Computed values

Measurements on BaTi5O11 (P21/c) find a static permittivity of 42 (ceramic, microwave frequency, sintered at 1120 C). revPBE+D3 gives barium pentatitanate (BaTi5O11) (space group P2_1/c) a static dielectric constant of 56.